First-principles data

CrN (I4/mmm), +1.2% isotropic strain within the (001) plane; LDA; largest atomic spin magnetic moment 1.608 μB; energy difference ΔE with respect to the unstrained lattice 5.281 meV atom⁻¹; half-trace of the in-plane stress tensor (compression negative) 8.659 GPa; vs lab value: unstrained CrN (NaCl type): ordered moment 2.4 μB (for Cr, low temperature, neutron diffraction)
GeSb2Se4 (I-4m2); PBE; average volume per atom 27 Å3/atom
HfZrGeO6 (P3m1); PBE; average volume per atom 11 Å3/atom
Si3GeN4SeO (P1); mBJ; me* 0.75 m0